gaseous Zr(NMe2)3(OSiH3), name: tris(dimethylamido)(siloxo)zirconium by ωB97M-V//ωB97X-D3(BJ) (remark: the ion is at best metastable) => proportion of Zr 4d character in the extra electron's orbital in the optimised anion structure 77 %, proportion of Zr 5s character in the extra electron's orbital in the optimised anion structure 12 %, RMS radius of the excess-electron orbital in the relaxed anion 1.8 Å